formula; theory; remark; thermochemical onset at 0 K [eV]
the gas-phase dissociative electron attachment e⁻ + Ru(CO)2(PF3) → Ru(CO)(PF3)⁻ + CO; B2GP-PLYP-D3(BJ)//ωB97X-D3(BJ); not checked against measurements; 0.13
the gas-phase dissociative ionization e⁻ + TeH(NEtMe) → Te(NEtMe) + H⁺ + 2 e⁻; PBE0-D3(BJ)//ωB97X-D3(BJ); not checked against measurements; 16.05